Within r²SCAN + transition-state theory, interstitial H in amorphous InGaZnO4 of low density (5.24 g/cm³) (168-atom sample no. 6) (remark: a learned potential made the glass; the activation energy is too high, to judge by measurements) is found to have an Ea from an Arrhenius fit of the defect diffusivity over 100–400 °C, charge state +1 of 1.48 eV and a base-10 logarithm of the diffusivity prefactor D0 in cm²/s in the +1 charge state, 100–400 °C of -1.3.